DFT results

compound & theory & dTS(C-H), breaking bond [Å] & H-O separation at the saddle point for the nascent bond [Å] & abs(ν_imag) at the TS, rigid slab [cm-1] & Bader charge on the adsorbate in the transition state (net) [e] & ZPE correction to Ea,fwd [eV] \\
\hline
step in which adsorbed CHC(O)CHCC(C)CC and adsorbed O react to give adsorbed CCC(C)CCHC(C)O and adsorbed OH on Ru(10-11) & rev-vdW-DF2 & 1.38 & 1.29 & 1628 & -2.82 & -0.15 \\
step in which adsorbed CH3NCH2 and adsorbed O react to give adsorbed CH3NCH and adsorbed OH on Mo(111) & rev-vdW-DF2 & 1.48 & 1.26 & 1519 & -1.64 & -0.14 \\